First-principles data

Task: estimate the DFT-LDA result for BiSrKI6 (P312, no. 149).
Answer: formation energy -1.40 eV per atom

Task: estimate the MS2 result for InPdRuAl (F-43m, no. 216) (remark: doubtful: it includes the strain energy of another functional's geometry).
Answer: formation energy -0.47 eV per atom

Task: estimate the DFT (PBEsol) result for BaSrNI (P6_3mc, no. 186).
Answer: total (electronic + ionic) dielectric constant 21.2

Task: estimate the DFT (PBEsol) result for In6N5P (P31m, no. 157).
Answer: bulk modulus 119 GPa

Q: What does DFT (PBEsol) give for GaZn2SrGe (Fmm2, no. 42) (remark: doubtful: it relaxed to a cell whose proportions differ from the given one's by over 8%)?
A: The volume is 19.5 Å³/atom.

Task: estimate the r2SCAN meta-GGA result for HfSnO4 (P-421m).
Answer: length of lattice vector a 4.799 angstrom, lattice parameter c 6.438 angstrom, ρ_calc 8.091 g/cm³ and mean NN distance 2.068 angstrom

Q: What does DFT (PBEsol) give for LaCaBa10 (I4/mmm, no. 139)?
A: The volume is 53.6 Å³/atom.

Task: estimate the PET-OMat-S (machine-learned potential) result for Cd2SiGePAs3 (P1, no. 1) (using the Zn2SiGePAs3 cell parameters) (remark: without LO-TO splitting).
Answer: highest optical phonon frequency at Γ 484 cm⁻¹

Q: What does WC give for Zr3Rh (Pm-3n)?
A: The electronic density of states near the Fermi level (within about 0.2 eV) is 1.309 states/eV per atom.

Task: estimate the DFT-LDA result for MgAlIn2 (I-4m2).
Answer: volume 20.9 Å³/atom

Q: What does mBEEF give for Ni5Nb (Cmmm, no. 65) (remark: doubtful: the average over energy may be far from the value at the Fermi level itself, and can even change the other way)?
A: The electronic density of states near the Fermi level (within about 0.2 eV) is 0.854 states/eV per atom.

Task: estimate the optPBE-vdW result for Ba2NaKBr6 (R3, no. 146) (biaxially strained by +0.75% in the (0001) plane).
Answer: ΔE vs. the undeformed cell 0.268 meV per atom and direction-averaged in-plane stress σip (positive for tension) 0.151 GPa